At the DFT-PBEsol level, Ni<sub>4</sub>Be<sub>3</sub>Ga intermetallic (Im-3m, No. 229) shows a volume of 9.6 A^3/atom.
At the DFT-r2SCAN level, cobalt iridium antimonide (CoIrSb<sub>6</sub>) (C2/m, No. 12) shows a volume of 24.3 A^3/atom.